First-principles data

compound; space group; theory; result
BrHgLiSe; Pmm2; a calculation of effective masses (r2SCAN on HSE06's structure, without spin-orbit coupling); "hole mass in the lightest direction 0.14 mₑ; holes' distance to the next band at their edge 0.62 eV; electrons' least distance to the next band, among the states near their edge 1.47 eV; holes' least distance to the next band, among the states near their edge 0.54 eV; mean mass of the heavier carrier in r2SCAN 0.36 mₑ"
Li4O5Zn3; C2; a calculation of effective masses (r2SCAN on HSE06's structure, without spin-orbit coupling); "hole mass in the lightest direction 1.45 mₑ; hole mass in the heaviest direction 2.73 mₑ; holes' distance to the next band at their edge 0.08 eV; electrons' least distance to the next band, among the states near their edge 4.12 eV; holes' least distance to the next band, among the states near their edge 0.03 eV"
CsYZnTe3; Cmcm; a calculation of effective masses (r2SCAN on HSE06's structure, without spin-orbit coupling); "hole mass in the lightest direction 0.21 mₑ; hole mass in the heaviest direction 3.97 mₑ; density-of-states mass of the holes 0.89 mₑ; least vertical distance from the holes' band to the next, near its edge 0.11 eV; holes' least distance to the next band, among the states near their edge 0.05 eV"
AsLiSr; Pnma; a calculation of effective masses (r2SCAN on HSE06+D3's structure, without spin-orbit coupling); "hole mass in the lightest direction 0.27 mₑ; hole mass in the heaviest direction 0.95 mₑ; holes' distance to the next band at their edge 0.12 eV; electrons' least distance to the next band, among the states near their edge 0.44 eV; holes' least distance to the next band, among the states near their edge 0.06 eV; mean mass of the heavier carrier in r2SCAN 0.50 mₑ"
anti-K2NiF4-type Ca4OSb2; -; a calculation of effective masses (r2SCAN on HSE06's structure, without spin-orbit coupling); "hole mass in the lightest direction 0.38 mₑ; hole mass in the heaviest direction 0.71 mₑ; holes' distance to the next band at their edge 0.00 eV; electrons' least distance to the next band, among the states near their edge 0.48 eV; holes' least distance to the next band, among the states near their edge 0.00 eV; mean mass of the heavier carrier in r2SCAN 0.45 mₑ"
ZrGeO3; R-3; r2SCAN; "hole mass in the lightest direction 0.74 mₑ; hole mass in the heaviest direction 1.24 mₑ; holes' distance to the next band at their edge 1.88 eV; electrons' least distance to the next band, among the states near their edge 0.33 eV; holes' least distance to the next band, among the states near their edge 1.43 eV"
As2CaCd2; P-3m1; a calculation of effective masses (r2SCAN on HSE06's structure, without spin-orbit coupling); "hole mass in the lightest direction 0.37 mₑ; hole mass in the heaviest direction 0.53 mₑ; holes' distance to the next band at their edge 0.00 eV; electrons' least distance to the next band, among the states near their edge 0.27 eV; holes' least distance to the next band, among the states near their edge 0.00 eV; mean mass of the heavier carrier in r2SCAN 0.41 mₑ"
LaO4Sb; Cmc21; a calculation of effective masses (r2SCAN on HSE06's structure, without spin-orbit coupling); "hole mass in the lightest direction 1.26 mₑ; hole mass in the heaviest direction 24.69 mₑ; holes' distance to the next band at their edge 0.15 eV; electrons' least distance to the next band, among the states near their edge 1.67 eV; holes' least distance to the next band, among the states near their edge 0.00 eV"
Ga2GeMgN4; I-42m; a calculation of effective masses (r2SCAN on HSE06's structure, without spin-orbit coupling); "hole mass in the lightest direction 1.05 mₑ; hole mass in the heaviest direction 1.15 mₑ; holes' distance to the next band at their edge 0.06 eV; electrons' least distance to the next band, among the states near their edge 1.13 eV; holes' least distance to the next band, among the states near their edge 0.00 eV"
InSeI; Pnma; a calculation of effective masses (r2SCAN on HSE06+D3's structure, without spin-orbit coupling); "hole mass in the lightest direction 0.39 mₑ; hole mass in the heaviest direction 34.3 mₑ; holes' distance to the next band at their edge 0.02 eV; electrons' least distance to the next band, among the states near their edge 0.39 eV; holes' least distance to the next band, among the states near their edge 0.00 eV"
CuLiO; I4/mmm; a calculation of effective masses (r2SCAN on HSE06's structure, without spin-orbit coupling); "hole mass in the lightest direction 3.73 mₑ; hole mass in the heaviest direction 4.12 mₑ; holes' distance to the next band at their edge 0.56 eV; electrons' least distance to the next band, among the states near their edge 1.14 eV; holes' least distance to the next band, among the states near their edge 0.46 eV"
Ag3PS4; Pmn21; a calculation of effective masses (r2SCAN on HSE06's structure, without spin-orbit coupling); "hole mass in the lightest direction 0.56 mₑ; hole mass in the heaviest direction 1.86 mₑ; holes' distance to the next band at their edge 0.32 eV; electrons' least distance to the next band, among the states near their edge 0.96 eV; holes' least distance to the next band, among the states near their edge 0.28 eV; mean mass of the heavier carrier in r2SCAN 0.97 mₑ"
beta-GaS; P63/mmc; a calculation of effective masses (r2SCAN on HSE06's structure, without spin-orbit coupling); "hole mass in the lightest direction 0.44 mₑ; hole mass in the heaviest direction 4.05 mₑ; holes' distance to the next band at their edge 0.52 eV; electrons' least distance to the next band, among the states near their edge 0.00 eV; holes' least distance to the next band, among the states near their edge 0.27 eV"
YAuO2; P63/mmc; a calculation of effective masses (r2SCAN on HSE06's structure, without spin-orbit coupling); "hole mass in the lightest direction 0.86 mₑ; hole mass in the heaviest direction 8.65 mₑ; holes' distance to the next band at their edge 0.13 eV; electrons' least distance to the next band, among the states near their edge 0.39 eV; holes' least distance to the next band, among the states near their edge 0.00 eV; distance from the electrons' edge to the other spin's 0.00 eV"
TlSr2SbO6; R3; a calculation of effective masses (r2SCAN on HSE06's structure, without spin-orbit coupling); "hole mass in the lightest direction 9.96 mₑ; hole mass in the heaviest direction 13.18 mₑ; holes' distance to the next band at their edge 0.17 eV; electrons' least distance to the next band, among the states near their edge 3.36 eV; holes' least distance to the next band, among the states near their edge 0.00 eV"
NNbO; Pmmn; r2SCAN+D4; "hole mass in the lightest direction 0.18 mₑ; holes' distance to the next band at their edge 0.51 eV; mean hole mass within the layers 0.25 mₑ"